Calculated properties

| formula | space group | theory | result |
|---|---|---|---|
| CaHfCu2 | P4/mmm | r2SCAN | CIELAB lightness L* 76; a* -7; b* (CIELAB color) 16; CIE 1976 a,b chroma 17 |
| Ru4CuGa5 | P4/mmm | r2SCAN | rigidity modulus 86.9 GPa; tensile modulus 227 GPa; Poisson's ratio 0.31; mass density 10.1 g cm⁻³; bulk modulus 198 GPa; elastic anisotropy index Aᵁ 0.10 |
| Li3YBi2S6 | C2/m | r2SCAN | conduction-band effective mass 0.52 m₀ |
| Ca3CoScO6 | R-3c | r2SCAN+U | absolute value of eQV_zz/h at the cobalt nucleus 7.82 MHz; highest-frequency Co NQR line 1.67 MHz; electric field gradient Vzz at Sc -6.43 ×10²¹ V/m²; η of the EFG at Sc 0.00; absolute value of eQV_zz/h at the scandium nucleus 34.2 MHz; highest-frequency Sc NQR line 7.33 MHz |
| LaSc2Au3 | P4/mmm | r2SCAN | optical absorption per unit volume of a small spherical particle in water between 400 and 700 nm 26 μm²/μm³; optical absorption per unit volume of a small spherical particle in water between 700 and 1350 nm 6.8 μm²/μm³ |
| Na5HgF8 | I-4 | HSE06 | calculated smallest valence-to-conduction band separation at the same k-point 1.76 eV; bandgap calculated with spin–orbit coupling (SOC) 1.72 eV |
| La7SbSe5 | Cmcm | r2SCAN+rVV10 | average QTAIM atomic volume of La 25.8 Å³; average QTAIM atomic volume of Sb 44.8 Å³; average QTAIM atomic volume of Se 32.6 Å³ |
| Ba6RhP2Br3 | C2/m | r2SCAN+rVV10 | DOS effective mass md* of the conduction band 3.2 m₀; NC (300 K) 1.4e+20 per cm³; energy distance from the lowest conduction band to the next 0.12 eV; mh 6.6 m₀; valence band DOS mass 12 m₀; valence band effective density of states Nv at 300 K 1.1e+21 per cm³ |